Calculated properties

Calculations on Ta6GaAl [No. 200] (on the lattice of Mo6GaAl) with PBEsol yield a density of states within about 0.2 eV of the Fermi level of 1.112 states/eV per atom.

Calculations on ZrMoN2 [P-3m1] with PBEsol (remark: doubtful) yield a density of states within about 0.2 eV of the Fermi level of 0.323 states/eV per atom.